DFT results

r2SCAN+rVV10 gives a vanadium atom occupying an arsenic lattice site in arsenic(III) selenide (space group C2/m) (Wyckoff position 4i, 6-fold coordinated by Se, average bond length 2.68 Å) a r$_{min}$(V–Se), charge state q = +1 of 2.46 angstrom, a magnitude of the V displacement from its lattice site for defect charge +1 of 0.08 angstrom, a r$_{min}$(V–Se), charge state q = 0 of 2.58 angstrom, a magnitude of the V displacement from its lattice site for defect charge 0 of 0.14 angstrom, a r$_{min}$(V–Se), charge state q = -1 of 2.61 angstrom and a magnitude of the V displacement from its lattice site for defect charge -1 of 0.15 angstrom.